Computed values

Task: estimate the HSE06 hybrid DFT result for a pair made of a Fe-on-Ga substitution and the Ga vacancy in GaN (gallium(III) nitride) (charge -2, spin 3, about C1 symmetry, nucleus: Ga with 4 N at 1.92 to 1.96 Å, 4.5 Å from the atom with the most spin) (remark: the isotropic part lacks core polarization).
Answer: ⁶⁹Ga principal hyperfine coupling constant (smallest in magnitude) -16.8 MHz, ⁶⁹Ga A-tensor eigenvalue of intermediate magnitude -17.1 MHz and gallium-69 hyperfine parameter along the principal axis of strongest coupling -17.4 MHz